First-principles data

- NH₄P [#2]: PBE+D3 crystallographic density Dx 1.29 g/cm3
- β-Ti₄Bi₂O₁₁: r2SCAN crystallographic density Dx 6.29 g/cm3, E_compound − E_competing phases -2 meV/atom, crystal binding energy relative to isolated atoms 5.96 eV/atom [experimental value: Ti4Bi2O11 (C2/c): density = 6.1 g/cm³ (single crystal, pycnometric)]